DFT results

* monoclinic Al2Au4Sr3 (C2/m): r2SCAN position of the reflectivity dip 490 nm, reflectance at the dip 51 %